Computed values

At the DFT-r2SCAN level, Ba1 Nb4 O6 in #123 shows a logarithmic mean energy of the phonons that couple in r2SCAN of 29.5 meV and a product of λ and the phonons' mean square energy in r2SCAN of 352 meV².
According to DFT-r2SCAN, N4 Ti3 Zr1 in #166 has a logarithmic mean energy of the phonons that couple in r2SCAN of 31.6 meV, a London penetration depth without defects in r2SCAN of 37 nm, a coherence length without defects in r2SCAN of 43 nm, a spread of the superconducting gap over the Fermi surface in r2SCAN of 33 % and a product of λ and the phonons' mean square energy in r2SCAN of 1223 meV².